First-principles data

1. Cd5SSeTe3 (space group Cm, No. 8), +4.5% equibiaxial strain in (001): PBE0 theoretical minimum vertical band gap 1.762 eV
2. Ga5B3N7As (space group P3m1, No. 156): MACE-MPA-0 (machine-learned potential) (remark: doubtful: it includes the strain energy of another functional's geometry) formation enthalpy -0.3 eV per atom